Computed values

| compound | system | theory | remark | result |
|---|---|---|---|---|
| (0001) face of ruthenium with 25% of its hcp hollows filled by oxygen in a 2×2 superstructure | C atom (bonded to 3 H and Hf) of intact adsorbed HfCp2Me2, at a coverage of 0.99/nm² | r²SCAN ΔSCF on r²SCAN+rVV10 geometries | not checked against measurements; at best metastable, as a reacted form is lower; the hole is probably overscreened in this small cell | core-level C 1s binding-energy shift (relative to C bonded to 3 H and Hf in gaseous HfCp2Me2, after adding the adsorbate-free surface's work function) 0.47 eV; final-state (screening) part of the C 1s shift (relative to C bonded to 3 H and Hf in gaseous HfCp2Me2, after adding the adsorbate-free surface's work function) -1.26 eV |
| dehydrated amorphous SiO2 surface exposing strained silicon atoms and bearing 1.4 free OH groups per square nanometer | C atom (bonded to H, C and N; one of 2 alike) of intact adsorbed imidazole, at a coverage of 0.69/nm² | PBEsol ΔSCF on r²SCAN+rVV10 geometries | not checked against measurements; one small patch, and a learned potential made the glass; the surface is metastable, as it has a lower form | core-level C 1s binding-energy shift (relative to C bonded to H, C and N in gaseous imidazole, 1.37 and 1.37 Å from its heavy neighbours) 1.72 eV |
| hydroxyl-covered monoclinic HfO2(-111) with OH densities of 2.3 nm⁻² (terminal) and 2.3 nm⁻² (bridging) | C atom (bonded to 2 H, C and Zn, and to Hf of the surface) of intact adsorbed ZnEt2, at a coverage of 0.76/nm² | PBEsol ΔSCF on r²SCAN+rVV10 geometries | not checked against measurements | core-level C 1s binding-energy shift (relative to C bonded to 2 H, C and Zn in gaseous ZnEt2) -0.80 eV |